Simulation summary

Q: What does SOGGA give for Al1 Ga1 In1 Sb3 [#8]?
A: The volume is 30.4 A^3/atom.